First-principles data

Compound	Space group	System	Theory	Result
Zr2ReRh	P4/mmm	-	GAM	lowest q = 0 optical phonon frequency ν_opt (minus sign if imaginary) 135.4 1/cm
Sc3Ti3Ru2Al4	I4/mmm	-	rMS-RPBEl	average volume per atom 17 Å3/atom
tetragonal HgCu₂SiSe₄	#121	-1.5% biaxial strain in the (001) plane	r²SCAN	average volume per atom 22 Å3/atom
orthorhombic NbW₄C₅	#38	-	HSE06	average volume per atom 10 Å3/atom